First-principles data

According to LDA, trigonal Sn2CaSe3 [P-3m1] has a lowest ω_opt(Γ) (< 0 if imaginary) of 60.90 cm⁻¹. At the HSE06 level, Rb2Ca2SbBi [P4mm] (+3% uniaxial strain along [100]) shows a calculated minimum direct band gap of 1.753 eV.